DFT results

With DFT-PBE, we obtain for a two-dimensional crystal of ordered Sb2S1.5Te1.5 (+0.5% equibiaxial in-plane strain) (remark: doubtful) a hole mass (harmonic mean over directions) of 0.428 m_e.
Calculations on LiSbZr2O6 (space group No. 12) with DFT-r2SCAN (remark: doubtful) yield a hole mass (harmonic mean over directions) of 2.627 m_e.
Calculations on chalcopyrite magnesium germanium diarsenide (fixed MgSiAs2 cell) with DFT-PBEsol yield a hole mass (harmonic mean over directions) of 0.157 m_e, a shear modulus (Hill average) of 22.59 GPa, a Young's modulus (Hill average) of 61.16 GPa, an elastic constant C11 of 103.2 GPa and an elastic constant C12 of 56.97 GPa.
Calculations on SrC2N2Te2 (space group No. 15) with DFT-PBEsol (remark: doubtful) yield a hole mass (harmonic mean over directions) of 1.182 m_e.
Calculations on SnZnO2 (space group No. 99) with PBE+D3(BJ) (remark: doubtful) yield a hole mass (harmonic mean over directions) of 1.089 m_e.
With r2SCAN+D4, we obtain for ordered ZnS0.8Se0.2 (space group No. 160) a hole mass (harmonic mean over directions) of 0.430 m_e.
With DFT (LDA), we obtain for ordered Mg0.5Zn0.5F2 (space group No. 65) (remark: doubtful) a hole mass (harmonic mean over directions) of 2.148 m_e.
With DFT-PBEsol, we obtain for a two-dimensional crystal of ordered Hf0.5Zr0.5S2 (+1% equibiaxial in-plane strain) a hole mass (harmonic mean over directions) of 0.245 m_e, an energy relative to the unstrained cell of 1.913 meV/atom and a mean in-plane stress, positive in tension of 0.924 N/m.
Calculations on Sr2YTaF12 (space group C222) with DFT (LDA) (remark: doubtful) yield a hole mass (harmonic mean over directions) of 4.707 m_e.
With DFT (LDA), we obtain for ZnTe (zinc telluride) (space group No. 216) (+2.4% biaxial strain parallel to (001)) a hole mass (harmonic mean over directions) of 0.172 m_e, an energy relative to the unstrained cell of 6.638 meV/atom and a mean in-plane stress, positive in tension of 1.630 GPa. As measured, unstrained ZnTe (zincblende, F-43m) has a hole mass of 0.65 m_e.
With GLLB-SC, we obtain for Hf3Si3N8 (space group No. 6) (remark: doubtful) a hole mass (harmonic mean over directions) of 1.936 m_e.
Calculations on a sheet of InGaS2 with DFT-PBE (remark: doubtful) yield a hole mass (harmonic mean over directions) of 3.374 m_e.
With rev-vdW-DF2, we obtain for beta-mercury(I) molybdate ([001] axis strained by +2.4%, remaining dimensions unchanged) a hole mass (harmonic mean over directions) of 0.809 m_e.
Calculations on a sheet of Mo2SSe3 (+1.5% biaxial strain in its plane) with DFT-PBEsol (remark: doubtful) yield a hole mass (harmonic mean over directions) of 0.605 m_e.
With PBE+D3, we obtain for elpasolite dipotassium sodium aluminum hexafluoride (-0.75% biaxial strain parallel to (111)) (remark: doubtful) a hole mass (harmonic mean over directions) of 3.876 m_e.
With DFT-PBE, we obtain for SrZrO3 (strontium zirconium trioxide) (space group No. 8) (remark: doubtful) a hole mass (harmonic mean over directions) of 7.788 m_e.